First-principles data

Task: estimate the harmonic transition-state theory on rev-vdW-DF2 result for the dissociation of adsorbed MoO$_2$Cl$_2$ into adsorbed MoOCl$_2$ and O on O-precovered Mo(110) (6.2 O atoms per nm²) (1.12 nm² cell) (remark: this method missed its lab check on clean surfaces' barriers; the layer rearranges into a higher form than its reference, and a lower one may exist).
Answer: log10 of the reactive uptake coefficient at 300 °C, excluding site blocking by the layer 0.0

Q: What does harmonic transition-state theory on r2SCAN+rVV10//rev-vdW-DF2 give for the reaction Ru(PhEt)(chd)* → Ru(cyclo[CH2CHCHCHCHCH])(PhEt)* + H* on Ru(0001) precovered with 1.3 PhEt per nm² (1.59 nm² cell, PhEt: ethylbenzene, chd: 1,3-cyclohexadiene) (remark: the same calculation in rev-vdW-DF2 missed its lab check on clean surfaces' barriers; any barrier to entering the layer is left out; may be too fast, as any rise to the separated fragments isn't counted)?
A: The log10 of the reactive uptake coefficient at 300 °C, excluding site blocking by the layer is 0.0.

Task: estimate the harmonic transition-state theory on r2SCAN+rVV10//rev-vdW-DF2 result for the reaction Rh(cod)(Cp)* → Rh(cyclo[CH2CH2CHCHCH2CHCHCH])(Cp)* + H* on Rh(111) precovered with 3.8 NH per nm² (1.57 nm² cell, cod: 1,5-cyclooctadiene) (remark: the same calculation in rev-vdW-DF2 missed its lab check on clean surfaces' barriers; any barrier to entering the layer is left out; the slab's lower magnetic state isn't used; may be too fast, as any rise to the separated fragments isn't counted).
Answer: log10 of the reactive uptake coefficient at 300 °C, excluding site blocking by the layer 0.0